c-Si, Cr at a substitutional site (CrSi), charge 0, spin 1, about Td symmetry, nucleus: Si with 4 Si at 2.35 to 2.36 Å, 3.87 Å from the atom with the most spin, mean of 12 alike by HSE06 (remark: may be spin-contaminated) => Voronoi spin population of the atom -0.012 electrons, PAW-sphere s spin population of the atom 0.001 electrons, p contribution to the site's PAW-sphere spin magnetisation -0.002 electrons, atomic d spin population ρ_d (PAW sphere) -0.002 electrons